Computed values

When Ag4SnSe5 (I4/m) is calculated with r2SCAN, the volume is 21.8 Å³ per atom. We ran r2SCAN on CsK2Br3 (Immm) and found that its volume is 40.6 Å³ per atom. When FeCoPt (P-6m2) is calculated with r2SCAN, the volume is 12.9 Å³ per atom. When ordered Ba0.5Sr2.5SnTe4 (Amm2) is calculated with HSE06, the volume is 37.5 Å³ per atom. When Y3Sc3P2As3Sb (Cm) is calculated with HSE06, the volume is 22.8 Å³ per atom. We ran r²SCAN+D3(BJ) on Al5GaSe6 (Cm) and found that its volume is 24.8 Å³ per atom. When La2AgCu (Pmn21) is calculated with r2SCAN, the volume is 26.8 Å³ per atom. When Fe2GaB2 (Cmmm) is calculated with PBEsol, the volume is 9.0 Å³ per atom.